DFT results

r2SCAN+rVV10 predicts that TaNiGa (#187) (remark: doubtful: it includes the strain energy of another functional's geometry) has an E_f of -0.33 eV/atom.